Calculated properties

O3-NaScO₂
functional: G₀W₀@r2SCAN, before the exciton
calculated Eg (G0W0, no excitonic correction): 6.91 eV

monoclinic Cu₂BeSiSe₂S₂ (space group Pc, monoclinic)
functional: derived from a search for surface states (r2SCAN)
surface band gap as a percentage of the bulk gap at the semi-local level: 97 %

tetragonal CsZr₆GaSi₉Te₂ (space group P-4m2, tetragonal)
functional: r2SCAN+rVV10
ΔEf: -0.80 eV/atom

hexagonal Li₂MgTi₃O₈ (space group P6₃mc, hexagonal)
functional: HSE06
calculated Eg: 4.17 eV